Calculated properties

crystal & symmetry & functional & result \\
\hline
Ca3NiP4 & Immm & r2SCAN meta-GGA & solar absorptivity of the opaque material 68 %; daylight transmittance of a 10 nm film 51 %; hyperbolic spectral bandwidth Δ(ħω) 0.00 eV; average interband contribution to Im(ε) in the 800–2500 nm range 4.6 \\
RhCa$_3$O$_6$ & R$\bar{3}$, No. 148 & r2SCAN meta-GGA & elastic constant C$_{15}$ 6.0 GPa \\
Al$_2$Ta$_2$Ti & P4/mbm, No. 127 & r2SCAN meta-GGA & N_3d(E$_F$) of Ti in states/(eV·Ti atom) 0.87; N_5d(E$_F$) of Ta in states/(eV·Ta atom) 0.80; N_3p(E$_F$) of Al in states/(eV·Al atom) 0.073 \\
RuCaAs$_2$ & P4/nmm, No. 129 & r2SCAN meta-GGA & bare intraband plasma frequency ħω_p 5.74 eV; lowest unscreened intraband plasma energy over electric-field directions 0.68 eV; ħω of the lowest plasmon 13.34 eV; negative of the ratio of the real to the imaginary part of the permittivity at 633 nm 0.06; solar absorptivity of the opaque material 42 %; daylight transmittance of a 10 nm film 29 % \\
La$_4$O$_4$SeS$_2$ & Amm2, No. 38 & HSE06 hybrid DFT & computed electronic band gap 3.17 eV \\
Zr4Re2N & Fd-3m & r2SCAN meta-GGA & computed electronic band gap 0.00 eV \\
Al$_3$ZnLa$_4$ & R$\bar{3}$m, No. 166 & r2SCAN meta-GGA & N_5d(E$_F$) of La in states/(eV·La atom) 0.77; N_4f(E$_F$) of La in states/(eV·La atom) 0.10; N_3d(E$_F$) of Zn in states/(eV·Zn atom) 0.011; N_3p(E$_F$) of Al in states/(eV·Al atom) 0.37 \\
Gd3B2N4 & Immm & r2SCAN meta-GGA & closest B–N contact distance 1.47 Å; closest Gd–N contact distance 2.39 Å \\